When AsH3 adsorbed on OH-terminated amorphous SiO2 (4.1 OH nm⁻²) (1.45 nm² cell, gas at 10 Pa) is calculated with transition-state theory on rev-vdW-DF2//r²SCAN+rVV10 (remark: not checked against measurements; one patch of a glass that a learned potential made; the slab has a lower form), the log10(equilibrium coverage) of the molecularly adsorbed species at 250 °C, as a fraction of sites and with reactions neglected is -7.5.

We ran RPBE ΔSCF on r²SCAN+rVV10 geometries on a C atom (bonded to H and 2 C, and to Ru of the surface; one of 3 alike) of intact adsorbed aniline on bare Ru(0001) surface (coverage 0.99 per nm²) (remark: its lab check passed, but had no case like this) and found that its Fermi-referenced C 1s XPS binding energy calibrated to a single measured peak is 284.55 eV.

We ran r²SCAN+rVV10 on gallium-doped wurtzite Al0.75Sc0.25N (16.7% of cation sites) (stress-free, one quasi-random Al28Sc12Ga8N48 cell) and found that its average Born effective charge of Al perpendicular to the c axis is 2.61 e, its mean BEC of Al along c is 2.72 e, its average Born effective charge of Ga perpendicular to the c axis is 2.65 e, its mean BEC of Ga along c is 2.78 e, its average Born effective charge of Sc perpendicular to the c axis is 3.00 e and its mean BEC of Sc along c is 3.26 e.

We ran LDA on a bilayer of WSSe (Se-W-S from the bottom) on MoSe2 midway between AbA BcB and AbA CaC stacking (sites lettered from the bottom, anions in capitals, strained to a common lattice) (remark: not checked against measurements) and found that its energy relative to AbA BcB stacking is 16.78 meV per unit cell, its interlayer spacing d (between the facing atomic planes) is 3.234 angstrom and its electrostatic potential difference (vacuum above minus vacuum below) is -652.5 mV.

When the reaction Ru(tmm)(CO)3 → Ru(tmm)(CO)2* + CO (Ru(tmm)(CO)3 = tricarbonyl(trimethylenemethane)ruthenium) at a full inhibitor layer of acetylacetone (enol) (bound by Hacac + OH* → C5H7O2* + H2O; 3.1 per nm²) on OH-terminated amorphous Ta2O5 (4.7 OH nm⁻²) (1.27 nm² cell, gas at 10 Pa) is calculated with transition-state theory on rev-vdW-DF2//r²SCAN+rVV10 (remark: not checked against measurements; an unconfirmed saddle; one patch of a glass that a learned potential made; the slab has a lower form; with estimated vibrations), the log10 of the net rate per site in s⁻¹ at 150 °C, for this reaction in the absence of competing ones is -18.0, the log10 of the net rate per site in s⁻¹ at 250 °C, for this reaction in the absence of competing ones is -14.7 and the log10 of the net rate per site in s⁻¹ at 350 °C, for this reaction in the absence of competing ones is -12.5.

When a single gas-phase pair of neutral Fe and Sb atoms (lowest electronic state found, spin-unrestricted) is calculated with scalar-relativistic r²SCAN, the spin-squared expectation value ⟨S²⟩ at 2.2 Å is 8.87.

When a Ga atom (bonded to 4 O; 3.84 Å from the defect) at an O vacancy holding one H (charge +1; as H on metal; the missing O was bonded to 1 Ga and 2 Zn; nearest metals Ga at 1.9 Å, Zn at 2.0 Å, Zn at 2.6 Å, Zn at 2.8 Å and Zn at 2.9 Å) in Ga-Zn-O in the amorphous phase (Ga:Zn at. ratio 1:5) is calculated with HSE06 on r²SCAN geometries (remark: such values missed their lab check; a learned potential made the glass; includes a lasting rearrangement of the glass), the C_Q (e²qQ/h) of ⁷¹Ga is 10.5 MHz.

We ran r²SCAN on an In atom (bonded to 5 O; to 6 O without the defect; 2.37 Å from the defect) at an O vacancy (charge +2; the missing O was bonded to 3 In and 1 Ga; nearest metals In at 2.2 Å, Ga at 2.4 Å, In at 2.4 Å, In at 2.6 Å and Ga at 3.4 Å) in glassy InGaZnO4 (remark: not checked against measurements; a learned potential made the glass; without the cell's charged background, about 0.2 eV higher per unit of positive charge; with the core hole its sign may differ) and found that its initial-state In 1s core-level binding energy shift relative to the In average in the defect-free film is 0.18 eV and its initial-state In 1s core-level binding energy shift relative to the same atom in the defect-free structure is 0.41 eV.

When H_i in a-In-Ga-Zn-O (In:Ga:Zn = 2:1:2) (mean over samples, Fermi level at the conduction band minimum, against ½H2) is calculated with HSE06 (relaxed in HSE06) (remark: a learned potential made the glass; the activation energy is too high, to judge by measurements), the E_f + Em (lowest formation energy, long-range migration barrier), q = +1 is 0.09 eV.

When the gas-phase dissociation TeMe(SH) → Te(SH) + CH3 is calculated with ωB97M-V//ωB97X-D3(BJ) (remark: not checked against measurements), the BDE(0 K) is 2.17 eV.

We ran r²SCAN on interstitial As in CuAu-I ordered InGaAs2 (P-4m2) (In and Ga in alternate (001) planes (the real alloy is mostly random), charge +1) and found that its Bader effective charge of an individual Ga atom at a distance of 4.5 Å from the defect center is 0.68 e, its Bader effective charge of an individual As atom at a distance of 4.6 Å from the defect center is -0.68 e and its ⟨q_Bader⟩ over 2 As atoms at 4.7 Å from the defect centre is -0.68 e.

We ran HSE06-D3//r²SCAN+rVV10 on SnBr4 adsorbed on hydroxylated α-Al2O3(0001) with 15.3 × 10¹⁴ bridging OH per cm² (coverage 0.73 per nm², intact) (remark: not checked against measurements; a bond of the surface opens) and found that its adsorption energy E_ads (negative = exothermic) is -1.15 eV.

When gaseous FeI2(CO) (name: carbonyldiiodoiron) is calculated with binary-encounter-Bethe (BEB) theory on Hartree-Fock orbitals with an ωB97M-V threshold (remark: not checked against measurements; its ionization threshold is unsure; Hartree-Fock's electronic state may differ from DFT's), the 70 eV total electron ionisation (EI) cross-section is 15.6 Å², the 100 eV total electron ionisation (EI) cross-section is 14.7 Å², the 200 eV total electron ionisation (EI) cross-section is 11.3 Å², the 500 eV total electron ionisation (EI) cross-section is 6.61 Å² and the 1000 eV total electron ionisation (EI) cross-section is 4.03 Å².

When MoO(CH2CHCH2)* on Mo(110) is calculated with rev-vdW-DF2 (remark: this method missed its lab check), the formation energy referenced to solid Mo and gas-phase CH4, H2O and H2 is 0.45 eV.

When HfI4 adsorbed on a full inhibitor layer of bis(dimethylamino)dimethylsilane (bound by SiMe2(NMe2)2 + H* → SiC4H12N* + C2H7N; 1.7 per nm²), less one molecule per cell, on OH-terminated amorphous HfO2 (6.7 OH nm⁻²) (1.19 nm² cell) is calculated with optB88-vdW//r²SCAN+rVV10 (remark: not checked against measurements; one patch of a glass that a learned potential made), the molecular adsorption energy, E(surface + molecule) − E(surface) − E(molecule) is -1.38 eV.

We ran scalar-relativistic LDA on a single gas-phase pair of neutral Ca and Tl atoms (lowest electronic state found, relative to the separate atoms) (remark: not checked against measurements; lacks spin-orbit coupling, which matters here) and found that its interaction energy at a separation of 2.8 Å is -0.804 eV.

When wurtzite AlN with 12.5% Mg and 12.5% Zr on the cation sublattice (stress-free, one quasi-random Al36Mg6Zr6N48 cell) is calculated with PBEsol (remark: the same calculation in r2SCAN+rVV10 missed its lab check), the ε∞ (E ⊥ c) is 5.18 and the εzz^∞ (z ∥ c) is 5.50.

We ran ωB97X-D3(BJ) on gaseous WOF (name: fluorooxotungsten) and found that its vibrational wavenumber in the harmonic approximation (mode 1 out of 3, lowest first) is 149 cm-1, its vibrational wavenumber in the harmonic approximation (mode 2 out of 3, lowest first) is 641 cm-1 and its vibrational wavenumber in the harmonic approximation (mode 3 out of 3, lowest first) is 1056 cm-1.

When a Zn atom (neighbours O at 1.86, 1.93, 1.97 and 2.24 Å; nearest metal Zn at 2.99 Å; 4.04 Å from the defect) at interstitial H (charge 0; as H on metal; nearest metals Zn at 1.8 Å, Zn at 2.3 Å, Zn at 2.3 Å, Ga at 2.3 Å and Ga at 2.5 Å) in amorphous In-Ga-Zn-O (In:Ga:Zn = 4:1:1) is calculated with LAK on r²SCAN geometries (remark: a learned potential made the glass; the structure isn't a minimum in HSE06; this form is never the stable one in HSE06), the s-projected atomic spin population (PAW sphere) is -0.001 electrons, the p spin population ρp inside the atom's PAW sphere is 0.004 electrons and the d-orbital spin population in the atom's PAW sphere is 0.010 electrons.

We ran B2GP-PLYP-D3(BJ)//ωB97X-D3(BJ) on the gas-phase dissociative electron attachment e⁻ + Zr(NH2)2(NMe2)2 → Zr(NH2)(NMe2)2⁻ + NH2 (remark: not checked against measurements) and found that its Eth (thermochemical, 0 K) is 4.08 eV.

When the coherent twin boundary with (111) as the twin plane in cadmium telluride (F-43m) (a rotation twin) is calculated with r²SCAN (remark: not checked against measurements), the fault energy per unit area is 4.6 mJ/m² and the unrelaxed fault energy is 4.7 mJ/m².

When dicobalt boride (I4/mcm) is calculated with optB88-vdW//rev-vdW-DF2 (remark: not checked against measurements), the ΔfG at T = 200 °C within the harmonic approximation is -0.216 eV/atom, the ΔfG at T = 300 °C within the harmonic approximation is -0.219 eV/atom and the ΔfG at T = 400 °C within the harmonic approximation is -0.221 eV/atom.

We ran r²SCAN-D4//PBE0-D3(BJ) on the gas-phase reaction CoCp(CO)(NH3) → CoCp(CO) + NH3 (remark: this method missed its lab check; a ground state's spin is unsure) and found that its bond dissociation enthalpy (BDE) at 298 K is 50.5 kJ mol⁻¹.

We ran rev-vdW-DF2 on the reaction TiCpCl* → Ti(Cp)* + Cl* on Al-terminated γ-TiAl(110) (remark: this method missed its lab check) and found that its activation energy (Ea) relative to the adsorbed reactant state is 0.45 eV.